Simulation summary

crystal  space group  system  theory  remark  result
AlAs  F-43m  coherent twin boundary on (111), a rotation twin, under 3% tensile strain along the plane's normal, counting the work against that constant stress, repeated every 34 Å  DFT-r2SCAN  not checked against measurements  calculated energy gap E_g of the pristine crystal (no fault) 1.750 eV
amorphous In-Ga-Zn oxide (In:Ga:Zn = 1:1:2)  -  O atom (of a hydroxyl; neighbours Zn at 1.97 Å (which has 4 O), In at 2.13 Å (6 O); H at 0.986 Å; 0.99 Å from the defect) at interstitial H (charge +1; as a hydroxyl; nearest metals Zn at 2.6 Å, In at 2.6 Å, In at 2.8 Å, Zn at 2.8 Å and Ga at 3.0 Å)  r²SCAN with half a core hole  such values missed their lab check; a learned potential made the glass  oxygen K-edge absorption threshold shift ΔE relative to the same atom in the absence of the defect 1.71 eV; O K-edge NEXAFS centroid shift referenced to the same atom without the defect 1.77 eV